parafransoletite (Ca3Be2(HPO4)2(PO4)2·4H2O) / DFT-HSE06 / computed energy band gap 7.31 eV
VTl2RbCl5 in Immm / DFT-HSE06 / computed energy band gap 3.48 eV
Fr3ICl2 in P-3m1 / DFT-HSE06 / computed energy band gap 4.54 eV
BiY5Sb4 in Immm / DFT-HSE06 / computed energy band gap 0.00 eV